{"formula": "orthorhombic Ga2SeTe2", "sg": "Imm2, No. 44", "xc": "PET-OMAD-S+D3(BJ) (machine-learned potential)", "G_VRH [GPa]": 23.79, "polycrystalline Young's modulus (Hill) [GPa]": 58.50, "ν_H": 0.230, "polycrystalline P-wave velocity [km/s]": 3.403, "transverse wave speed c_T in a polycrystalline solid [km/s]": 2.016, "Debye temperature Θ_D from the average sound velocity [K]": 221.9}